Simulation summary

compound  space group  case  method  density of states within about 0.4 eV of the Fermi energy [states/eV per atom]
In2Au4ScLa  R-3m  -  mBEEF  0.434
Ti5S4  I4/m  Cl_S, 1 of 12 replaced  HSE12s  0.508